DFT results

Q: What does r2SCAN give for La2YScP4 (space group P2/m)?
A: The spectral reflectance R(λ) at 450 nm is 36 %, the spectral reflectance R(λ) at 550 nm is 34 %, the spectral reflectance R(λ) at 633 nm is 35 % and the spectral reflectance R(λ) at 650 nm is 36 %.